Simulation summary

| formula | case | method | remark | result |
|---|---|---|---|---|
| polar o-phase (Pca21) HfO2 (111) film with 6 layers of metal ions and vacuum on both sides | polar axis c, with 1 × (OH⁻ added on the positive face and H⁺ added on the negative face), doped with 1 Si for Hf per 45 Å² cell, dopants in the outermost cation layer at the polarization's positive face | r2SCAN+rVV10 | not checked against measurements; sensitive to the arrangement of H | change on doping in the vacuum-level step (polarization's positive face minus polarization's negative face) -0.28 eV |
| polar o-phase (Pca21) ZrO2 (111) film with 6 layers of metal ions and vacuum on both sides | polar axis c, with 1 × (OH⁻ added on the positive face and H⁺ added on the negative face), doped with 1 Sr for Zr and 1 O vacancy per 46 Å² cell, dopants in the outermost cation layer at the polarization's positive face | r2SCAN+rVV10 | not checked against measurements; includes a lasting rearrangement of the host; sensitive to the arrangement of H | change on doping in the vacuum-level step (polarization's positive face minus polarization's negative face) -0.83 eV |
| slab model of the monoclinic Hf0.5Zr0.5O2 (001) surface (P21/c, free-standing, 6 cation layers) | Hf and Zr in alternate planes, 2×1 cell, bare, doped with 1 Sr for Hf and 1 O vacancy per 53 Å² cell, dopants in the middle layers | r2SCAN+rVV10 | not checked against measurements; its sign can depend on which middle layer the dopants took | change on doping in the vacuum-level step (face with the higher vacuum level before doping minus face with the lower vacuum level before doping) -0.57 eV |
| substrate-free film of 7 cation layers cut parallel to (0001) from a wurtzite-type AlN crystal (P63mc) | 2×2 cell, with 3 × (OH⁻ added on the positive face and H⁺ added on the negative face), doped with 1 La for Al per 33 Å² cell, dopants in the middle layers | LDA on r2SCAN+rVV10 geometries | not checked against measurements; sensitive to the arrangement of H; its sign can depend on which middle layer the dopants took | change on doping in the vacuum-level step (polarization's positive face minus polarization's negative face) -0.23 eV |